crystal & symmetry & system & functional & result & measured \\
\hline
PbThN & P4/nmm & (102) surface & r2SCAN meta-GGA & surface energy 0.84 J/m2 & - \\
Hf₂Pb & I4/mmm, tetragonal & no spin & r2SCAN+rVV10 & bulk modulus 110 GPa & - \\
Ga₄As₃P & P-43m, cubic & C_As defect & the study of a defect (r2SCAN, against HSE06's band edges) & defect's formation energy in mid-gap, under the growth that favours it 1.30 eV & - \\
GdAl₄ & Imma, orthorhombic & - & r2SCAN meta-GGA & bulk modulus 79 GPa & - \\
Ba3GeO5 & I4/mcm & - & r2SCAN+rVV10 & density 6.12 g/cm³; energy above competing phases -16 meV/atom; cohesive energy 5.59 eV/atom & Ba3GeO5 (tetragonal): density 5.79 g/cm³ \\
Ca₁₅Bi₃₂SnO₆₄ & Cm, monoclinic & no spin & r2SCAN+rVV10 & density 7.38 g/cm³; cohesive energy 4.54 eV/atom & - \\
BaCdAl₄O₈ & Imm2, orthorhombic & - & HSE06 hybrid DFT & computed band gap 5.09 eV & - \\
SrSbF₅ & Pbcm, orthorhombic & - & DD-RSH-CAM with spin-orbit coupling & computed excess of the least direct gap over the band gap by DD-RSH-CAM 0.19 eV & - \\
Lu₃₁AlO₃₂(O₂)₁₆ & Cm, monoclinic & - & r2SCAN meta-GGA & magnetic moment 0.00 μB/atom & - \\
CuNi₂O₄ & P-1, triclinic & - & r2SCAN meta-GGA & largest atomic moment 0.81 μB; magnetisation 0.17 T; size of the spin polarisation at Fermi level 100 % & - \\
chromatite (calcium chromate) & - & ion: H, by: interstitial, directions: 1 & r2SCAN (on a learned potential's structures, which DFT didn't relax again where its forces were small, with any size correction from that potential's own relaxations) & migration barrier for interstitial H along the easiest path 0.262 eV & - \\
half-Heusler HfCoBi & F-43m & (100) surface, slab: large & r2SCAN meta-GGA & adsorption energy of O by r2SCAN -1.273 eV & - \\
FeCo₁₄Ga & Cmmm, orthorhombic & - & r2SCAN meta-GGA & formation energy -0.05 eV/atom & - \\
Mn₁₅Ni₁₆Ru(311) surface & Fm-3m, cubic & - & r2SCAN meta-GGA & surface energy 2.25 J/m2 & - \\
La2GeS & I41/amd & - & r2SCAN meta-GGA & shear modulus 41 GPa; Young's modulus 101 GPa & - \\
ZrSn4O10 & P-1 & - & DD-r2SCANH with spin-orbit coupling & excess of the least direct gap over the band gap by DD-r2SCANH 0.00 eV & - \\
Ni₆SiS₂ & I4mm, tetragonal & - & r2SCAN meta-GGA & bulk modulus 157 GPa & - \\
CsYI4 & C2/c & (110) surface & r2SCAN+rVV10 & ionization potential 5.60 eV & - \\
SrAs₂O₆ & P-31m, trigonal & - & GLLB-SC & computed excess of the least direct gap over the band gap in GLLB-SC 0.23 eV & - \\
CePtSi2 & Cmcm & - & r2SCAN meta-GGA & formation energy -1.07 eV/atom & - \\
Mg₄Hg & I4/m, tetragonal & - & r2SCAN meta-GGA & bulk modulus 45 GPa & - \\
Zr₂N₂S & P-3m1, trigonal & ion: Cu, by: interstitial, directions: 1 & r2SCAN (on a learned potential's structures, which DFT didn't relax again where its forces were small, with any size correction from that potential's own relaxations) & migration barrier for interstitial Cu along the easiest path 1.315 eV & - \\
InMo₄O₆ & P4/mbm, tetragonal & - & HSE06 hybrid DFT & computed band gap 0.00 eV & - \\
YMoB₄ & Pbam, orthorhombic & - & r2SCAN meta-GGA & magnetic moment 0.00 μB/atom & - \\